With transition-state theory on r2SCAN+rVV10 with PBEsol's prefactor, we obtain for a single Ni atom adsorbed on the Rh(111) surface at a biaxial tensile strain of 3% (remark: not checked against measurements; the slab's magnetism may be an artefact) a per-path rate constant for hopping in the lowest-barrier direction at 25 °C of 1.7e+08 s⁻¹, a per-path rate constant for hopping in the lowest-barrier direction at 100 °C of 1.2e+09 s⁻¹, a per-path rate constant for hopping in the lowest-barrier direction at 250 °C of 1.2e+10 s⁻¹ and a per-path rate constant for hopping in the lowest-barrier direction at 400 °C of 4.2e+10 s⁻¹.
Calculations on an isolated W adatom on Cu(111) with 25% Pb in the top layer with transition-state theory on RPBE with r2SCAN+rVV10's prefactor (remark: not checked against measurements; the adatom is metastable, as it's lower once it enters or rearranges the surface; functionals disagree on its spin; the added element's arrangement is assumed) yield a per-path rate constant for hopping in the lowest-barrier direction at 25 °C of 0.22 s⁻¹, a per-path rate constant for hopping in the lowest-barrier direction at 100 °C of 94 s⁻¹, a per-path rate constant for hopping in the lowest-barrier direction at 250 °C of 93000 s⁻¹ and a per-path rate constant for hopping in the lowest-barrier direction at 400 °C of 4.2e+06 s⁻¹.